We ran rVV10 on monoclinic In2Sb2TeS5 in Cm and found that its energy of formation is -0.41 eV/atom.

We ran r²SCAN+SOC on trigonal Ca2Pd4InSn in P-3m1 and found that its energy of formation is -0.73 eV/atom.

We ran PET-OMat-S (machine-learned potential) on orthorhombic Ta4VSi in Amm2 and found that its energy of formation is -0.14 eV/atom.

We ran PET-OMat-S (machine-learned potential) on monoclinic TaNb2Al9 in C2/m and found that its energy of formation is -0.39 eV/atom.

We ran MACE-MPA-0 (machine-learned potential) on Sc3NO3 in P21/m and found that its energy of formation is -3.12 eV/atom.

We ran PET-MAD-S 1.6 (machine-learned potential) on orthorhombic ordered Sn0.25Si0.25Ge0.5 in Pmc2_1 and found that its energy of formation is 0.06 eV/atom.

When tetragonal TlHBr2 in I4/mcm is calculated with HSE06, the energy of formation is -0.65 eV/atom.

We ran LDA on monoclinic Co3Ni8 in C2/m (remark: doubtful: it includes the strain energy of another functional's geometry) and found that its energy of formation is 0.01 eV/atom.

We ran r²SCAN on monoclinic SrRhO4 in C2/c and found that its energy of formation is -1.49 eV/atom.

When orthorhombic CdZn2Te3 in Imm2 is calculated with vdW-DF2 (remark: doubtful: it includes the strain energy of another functional's geometry), the energy of formation is -0.45 eV/atom.

We ran PET-OMat-S (machine-learned potential) on Ba2ThS6 in P42/nmc and found that its energy of formation is -1.66 eV/atom.

When monoclinic CdHgZn8Se6Te4 in C2 is calculated with PBEsol, the energy of formation is -0.49 eV/atom.

We ran r²SCAN-L on hexagonal CrRu5 in P-62m (remark: doubtful: it includes the strain energy of another functional's geometry) and found that its energy of formation is 0.03 eV/atom.

When tetragonal Mn4Ir2Co4CuAuAl4 in I-42m is calculated with PET-OMat-S (machine-learned potential), the energy of formation is -0.37 eV/atom.

When cubic MgYPdAg in F-43m is calculated with r²SCAN, the energy of formation is -0.54 eV/atom.

When tetragonal Ti2TaNbN4 in I4/mmm is calculated with PBEsol, the energy of formation is -1.54 eV/atom.